With r2SCAN+rVV10, we obtain for Rb6ScS4 (P63mc) an enthalpy of formation of -1.4 eV/atom.